First-principles data

We ran DFT (r2SCAN) on the Th4ZrAgIn2 (101) surface in I4/mcm, tetragonal and found that its γ_surf is 1.21 J m-2.
We ran DFT (r2SCAN) on the (10-10) surface of Be19SiS19 in P3 and found that its γ_surf is 0.88 J m-2.
When the ZrTiCo4 (110) surface in F-43m, cubic is calculated with DFT (r2SCAN), the γ_surf is 2.50 J m-2.
We ran r2SCAN+rVV10 on the (110) surface of MgPt3 in Pm-3m and found that its γ_surf is 2.17 J m-2.
When the ZrGa2 (20-23) surface in P63/mmc, hexagonal is calculated with DFT (r2SCAN), the γ_surf is 1.47 J m-2.
We ran DFT (r2SCAN) on the (110) surface of HfMo2O8 in P213 and found that its γ_surf is 0.65 J m-2.
When the Lu2GeO5 (110) surface in Pnnm, orthorhombic is calculated with DFT (r2SCAN), the γ_surf is 0.93 J m-2.
We ran DFT (r2SCAN) on the (0001) surface of Hf9Ta7N24 in R-3 and found that its γ_surf is 1.27 J m-2.
When the MnFe5Al2 (001) surface in P-4m2, tetragonal is calculated with DFT (r2SCAN), the γ_surf is 1.80 J m-2.
We ran r2SCAN+rVV10 on the double perovskite Pb2MgTeO6 (20-25) surface in R-3, rhombohedral (remark: perhaps lowered by a distortion) and found that its γ_surf is 1.16 J m-2.
We ran DFT (r2SCAN) on the Ti2FeCo3Ge2 (221) surface in Pn-3m, cubic and found that its γ_surf is 2.38 J m-2.
We ran DFT-PBEsol on the (110) surface of Pt2HfIn in Fm-3m and found that its γ_surf is 1.38 J m-2.